DFT results

compound	space group	system	functional	density of states within about 0.2 eV of the Fermi level [states/eV per atom]	mean in-plane stress, positive in tension [GPa]
Ag5Sn	P-62m	+2% biaxial strain in the (0001) plane	r²SCAN	0.324	2.833